Within DFT-PBEsol, Fe2 Mn1 Ni2 Pd3 [Pmmm] (remark: not the ground state) is found to have a net spin moment of 1.31 μ_B/atom.

IrFe2Ni [P3m1] was studied in DFT-PBE, where its net spin moment equals 1.25 μ_B/atom.

HgAg3 [Pm-3m] was studied in DFT-r2SCAN, where its electronic density of states near the Fermi level (within about 0.2 eV) equals 0.238 states/eV per atom and its mean Fermi velocity ⟨vF⟩ equals 14.12 10⁵ m/s.

Within DFT-PBE, N2 Re3 S3 [P-62m] is found to have an electronic density of states near the Fermi level (within about 0.2 eV) of 0.646 states/eV per atom.

Within revPBE, Al1 Be1 [Pm-3m] is found to have a volume per atom of 12.5 Å³ per atom.

Al1 As3 Ga2 [Imm2] was studied in PET-OMat-S (machine-learned potential) (remark: without LO-TO splitting), where its top zone-centre optical mode equals 346 cm-1.

Au1 In4 [Ccce] (biaxially strained by +0.75% in the (001) plane) was studied in DFT-PBE, where its electronic density of states near the Fermi level (within about 0.2 eV) equals 0.405 states/eV per atom, its energy difference ΔE with respect to the unstrained lattice equals 0.697 meV/atom and its mean in-plane stress (negative in compression) equals 0.460 GPa.

S1 Se1 Te1 Zn3 [P3m1] was studied in revPBE+D3, where its calculated lowest direct band-gap energy E_dir equals 0.676 eV.

Within SevenNet-0 (machine-learned potential), Au2 F3 I3 K2 [Fmm2] is found to have a volume per atom of 34.8 Å³ per atom.

stishovite (silicon dioxide) was studied in DFT-r2SCAN (remark: doubtful: it includes the strain energy of another functional's geometry), where its relative energy vs. the P3221 polymorph equals 132.5 meV/atom.

Ga4 S2 Se1 Te1 [P3m1] ((0001) in-plane biaxial strain of -3%, no out-of-plane cell relaxation) was studied in DFT (LDA), where its energy difference ΔE with respect to the unstrained lattice equals 18.05 meV/atom and its mean in-plane stress (negative in compression) equals -4.387 GPa.

Within DFT-PBE, Al1 N2 Nb1 [P-3m1] is found to have a lattice parameter along the a axis of 2.907 Å, a c lattice constant of 5.354 Å, a theoretical density of 6.268 g/cc, an avg. NN distance rNN of 2.098 Å, a shortest N–neighbor distance in the first coordination shell of 2.046 Å and a longest N–X distance (X = first-shell neighbor) of 2.256 Å.

C3 Hf4 N1 [Pm-3m] was studied in PW91, where its calculated bandgap energy equals 0.00 eV.

Within SCAN, Sc3CoC4 [Immm] (+2% biaxial strain in the (001) plane) is found to have an electronic density of states near the Fermi level (within about 0.2 eV) of 0.366 states/eV per atom.

Within DFT-PBEsol, Fe2 O1 Ti4 [C2/m] (remark: doubtful) is found to have a calculated bandgap energy of 0.00 eV.

A sheet of GeSe (+1.5% biaxial strain in its plane) was studied in DFT (LDA) (remark: without LO-TO splitting), where its top zone-centre optical mode equals 244 cm-1.